First-principles data

Task: estimate the HSE06 on r²SCAN geometries result for antimony interstitial in methylated silica glass (SiCOH) with two methyls per three silicon atoms (EF at midgap) (remark: not checked against measurements; the glass is a bond-switching model).
Answer: equilibrium charge state 0.00 e

Task: estimate the DD-PBE0 on r²SCAN geometries result for an extra Ru atom in silicon-rich hydrogenated amorphous silicon nitride (SiN:H) with 13% H (Fermi level at mid-gap) (remark: not checked against measurements; the glass is a bond-switching model).
Answer: equilibrium charge state 0.00 e

Task: estimate the HSE06 on r²SCAN geometries result for Lomer edge dislocation with an Si interstitial in cubic Si [Fd-3m] (Burgers vector 1/2⟨110⟩, line along ⟨110⟩, glide plane (001), core structure: 5/7 ring, one defect per 15.4 Å of line) (remark: not checked against measurements; the crystal between the cell's cores is strongly sheared).
Answer: ground-state charge of the core-segregated defect with EF at the middle of the band gap 0.00 e, equilibrium charge state q in the bulk for EF = E_VBM + Eg/2 2 e, charge transition level ε(0/-1) at the dislocation core, relative to the bulk VBM 0.67 eV, +2/+1 charge-state transition energy in the bulk crystal, away from the dislocation, referenced to the bulk valence band edge 0.70 eV, +1/0 charge-state transition energy in the bulk crystal, away from the dislocation, referenced to the bulk valence band edge 0.76 eV and 0/-1 charge-state transition energy in the bulk crystal, away from the dislocation, referenced to the bulk valence band edge 0.96 eV

Q: What does HSE06 on r²SCAN geometries give for C on Ga's site at the As core of the 30° Shockley partial in GaAs [F-43m] (Burgers vector 1/6⟨112⟩, line along ⟨110⟩, glide plane (111), core structure: glide set, with its core atoms paired along the line, one defect per 16.0 Å of line) (remark: not checked against measurements)?
A: The ground-state charge of the core-segregated defect with EF at the middle of the band gap is 0.00 e, the equilibrium charge state q in the bulk for EF = E_VBM + Eg/2 is 1 e, the charge transition level ε(+1/0) at the dislocation core, relative to the bulk VBM is 0.64 eV, the charge transition level ε(0/-1) at the dislocation core, relative to the bulk VBM is 0.74 eV, the +1/0 charge-state transition energy in the bulk crystal, away from the dislocation, referenced to the bulk valence band edge is 1.20 eV and the 0/-1 charge-state transition energy in the bulk crystal, away from the dislocation, referenced to the bulk valence band edge is 1.21 eV.